crystal & space group & case & theory & remark & result \\
\hline
Ba2HfTaO6 & P4/mmm & +2% biaxial strain in the (110) plane & BEEF-vdW & - & calculated electronic band gap 0.00 eV \\
TaSSe & - & 2D sheet & optB88-vdW & - & mean density of states in a window of roughly ±0.2 eV centred on E_F 0.853 states/eV per atom; mean in-plane stiffness (2D Young's modulus) 99.57 N/m \\
monoclinic CCl₃F₃Ge & C2/m, #12 & keeping the CCl₃F₃Si lattice & B3PW91 & - & calculated min. direct gap 6.571 eV \\
orthorhombic PbZr₃C & Cmcm, #63 & - & MACE-MPA-0 (machine-learned potential) & - & isotropic shear modulus μ (Hill approximation) 57.65 GPa; polycrystalline Young's modulus (Hill) 150.3 GPa; Poisson's ratio (Voigt–Reuss–Hill average) 0.304; v_L (polycrystal) 4.909 km s⁻¹; polycrystalline transverse sound velocity 2.606 km s⁻¹; Debye temperature from elastic wave velocities 323.4 K \\
tetragonal BiAsS₄ & I-4, #82 & - & SCAN+rVV10 & doubtful: it relaxed to a cell whose proportions differ from the given one's by over 8% & directional harmonic mean hole mass ⟨1/m_h*⟩⁻¹ 0.642 m₀ \\
orthorhombic Pd₃CuIr₄ & Fmm2, #42 & - & BEEF-vdW & - & mean density of states in a window of roughly ±0.2 eV centred on E_F 1.316 states/eV per atom \\
orthorhombic strontium trisulfide & Aea2, #41 & biaxial ε_∥ = +2.4%, (001) plane & PBEsol & - & calculated electronic band gap 0.86 eV \\
trigonal VW₃Se₃Te₅ & P3m1, #156 & - & PBEsol+DMFT & - & largest lasting magnetic moment of any d shell in the paramagnetic regime 0.738 Bohr magnetons; instantaneous d-shell moment (maximum over sites) 1.969 Bohr magnetons; mass enhancement m*/m 1.708 \\
orthorhombic Ca₄Cs₄AsPSb₂ & Aem2, #39 & - & PBEsol & - & enthalpy of formation -0.84 eV/atom \\
ZrHfCu & P4/nmm & - & optB86b-vdW & doubtful: it includes the strain energy of another functional's geometry & enthalpy of formation -0.16 eV/atom \\
orthorhombic Pd₃CoMn₂ & Cmmm, #65 & - & PBEsol+DMFT & - & largest lasting magnetic moment of any d shell in the paramagnetic regime 3.915 Bohr magnetons; instantaneous d-shell moment (maximum over sites) 4.010 Bohr magnetons \\
tetragonal PtCo₂Fe₉ & P4/mmm, #123 & - & PBEsol & - & isotropic shear modulus μ (Hill approximation) 96.04 GPa; polycrystalline Young's modulus (Hill) 250.5 GPa; elastic stiffness constant C11 352.8 GPa; elastic stiffness constant C12 95.41 GPa; elastic stiffness constant C13 182.2 GPa; elastic stiffness constant C33 296.6 GPa \\
CoPt7 & Fm-3m & +2% biaxial strain in the (001) plane & HISS & doubtful & average volume per atom 15.1 A^3/atom \\
rhombohedral Ga₂Tl₂S₃Se & R3m, #160 & - & r²SCAN+D3(BJ) & - & lattice parameter along the a axis 3.816 Å; c-axis length 48.10 Å; D_calc 5.939 g cm⁻³; average nearest-neighbour interatomic distance 2.495 Å \\
LaCuGe & P-6m2 & - & MACE-MPA-0 (machine-learned potential) & - & average volume per atom 22.5 A^3/atom \\
Ba2ScBiPb2O9 & Cmmm & - & HSE06 & - & enthalpy of formation -1.84 eV/atom \\
TaRuCu4 & F-43m & - & LDA & doubtful: it includes the strain energy of another functional's geometry & enthalpy of formation -0.02 eV/atom \\
Co5Ni3 & I-4m2 & - & MACE-MPA-0 (machine-learned potential) & - & average volume per atom 11.0 A^3/atom \\
rhombohedral Cu₄Pt₃ & R3m, #160 & P = 6 GPa & PET-OMAD-S (machine-learned potential) & - & average volume per atom 12.8 A^3/atom \\
tetragonal CoVMn₁₄ & P4/mmm, #123 & - & MACE-MPA-0 (machine-learned potential) & without LO-TO splitting & maximum zone-center phonon frequency (no LO-TO splitting) 183 1/cm \\
tetragonal In₅LiS₄Se₄ & P-42m, #111 & under uniaxial strain of +2% in the [110] direction, other dimensions fixed & GW (G₀W₀@HSE06) & - & calculated min. direct gap 2.431 eV \\
trigonal Al₆GaBN₈ & P3m1, #156 & keeping the InAl₆BN₈ lattice & SCAN & - & calculated electronic band gap 3.81 eV \\
triclinic ordered ZrTe₀.₅Se₀.₅ & P-1, #2 & - & r2SCAN & - & mean density of states in a window of roughly ±0.4 eV centred on E_F 0.505 states/eV per atom; ΔE vs. Pmc21 order -1.024 meV/atom \\
TiPt2S2Se4 & P-3m1 & +2% biaxial strain in the (0001) plane, other dimensions held & LDA & - & mean density of states in a window of roughly ±0.2 eV centred on E_F 0.308 states/eV per atom \\